r²SCAN+rVV10 gives P2 Pb2 Se6 (P21/c) a formation energy of -0.4 eV per atom. DFT (r2SCAN) predicts that In1 N2 S1 Y4 (P-6m2) has a mean Bader charge (Y) of 1.73 e, a mean Bader charge (In) of -1.31 e, a mean Bader charge (N) of -2.06 e and a mean Bader charge (S) of -1.50 e. DFT (r2SCAN) predicts that Mn1 Na2 S6 Sn2 (C2/m) has a largest spin moment within a sphere of 4.37 μB. hybrid DFT (HSE06) gives cubic perovskite RbPdF3 a calculated band gap of 3.6 eV. DFT (r2SCAN) predicts that Ag5 F2 O4 Se1 (Amm2) has a unscreened plasma energy of free electrons of 2.73 eV, a least unscreened plasma energy over polarisations of 1.66 eV, a lowest plasmon of 1.61 eV, an interband onset of 3.09 eV, a width of clear window above plasmon of 1.48 eV and a sunlight absorbed by an opaque piece of 70 %. r²SCAN+U gives F8 Ni1 Y2 (C2/m) a net magnetic moment of 0.0 μB per atom. DFT (r2SCAN) gives V3Ni4Pt (I4/mmm) a largest spin moment within a sphere of 0.92 μB. r²SCAN+rVV10 shifted to the HSE06 gap predicts that Ba1 K1 S4 V1 (P21/m) has a calculated onset above band gap of 0.21 eV, an onset of direct absorption at 10 per μm of 2.88 eV, a direct absorption at 589 nm of 0.00 per μm and an efficiency of an ideal solar cell 0.5 μm thick by direct absorption of 8.4 %. DFT (r2SCAN) gives TaMnNi14 (P4/mmm) a calculated band gap with spin-orbit coupling of 0.00 eV. r²SCAN shifted to the HSE06 gap predicts that Ca2(SO3)2·H2O (Pbcn) has a refractive index at long wavelengths of 1.65, an electronic permittivity of 2.72, a refractive index at 589 nm of 1.67, a birefringence at long wavelengths of 0.045, a birefringence at 589 nm of 0.048 and a Abbe number of 53. r²SCAN+rVV10 gives Cl14 Cs1 Hf1 (P1) a mean Bader charge (Cs) of 0.89 e, a mean Bader charge (Hf) of 2.48 e and a mean Bader charge (Cl) of -0.24 e. DFT (r2SCAN) gives γ-Cu2V2O7 an energy above hull of 6 meV/atom, a cohesive energy of 5.25 eV/atom and a density of 4.24 g/cm³. Experimentally, Cu2V2O7 (β (ziesite), C2/c) has a density of 3.869 g/cm³ (calculated from X-ray cell). DFT (r2SCAN) predicts that As2 Ni3 Zr1 (C2/m) has a formation energy of -0.6 eV per atom. DFT (r2SCAN) predicts that the 193Ir Mössbauer resonance in Ir1 Sn2 (Cmce) has an isomer shift against Ir metal (Ir) of -0.52 mm/s. DFT (r2SCAN) gives VNiAs (Pnma) a net magnetic moment of 0.0 μB per atom. hybrid DFT (HSE06) predicts that Ag2 F11 La1 (Ibam) has a calculated band gap of 1.9 eV.